Q: What does EAM (force field) give for Ti2CuAl [Pmmm] (+1.5% shear strain between [001] and [100]) (remark: doubtful: it relaxed to a cell whose proportions differ from the given one's by over 8%)?
A: The strain energy E_s is 0.242 meV atom⁻¹ and the shearing stress is 0.320 GPa.

Task: estimate the rSCAN result for Co1 Fe2 Ni2 [I4mm].
Answer: net magnetic moment μ 1.74 μB/atom

Task: estimate the PW91 result for O7 S1 Zr4 [Pmm2] (remark: doubtful: it includes the strain energy of another functional's geometry).
Answer: E_f -3.18 eV/atom

Q: What does PBEsol give for Er1 S1 [Fm-3m] (remark: not the ground state)?
A: The electronic density of states near the Fermi level (within about 0.2 eV) is 7.494 states/eV per atom, the average electron speed at the Fermi level is 0.310 10⁵ m/s, the spin polarization near the Fermi level is -97.50 % and the largest local magnetic moment (spin contribution) is 2.296 μB.